At the LAK level, ordered CaS₀.₅Se₀.₅ (#123) ((001) in-plane biaxial strain of +0.75%) shows a computed energy band gap of 3.0 eV.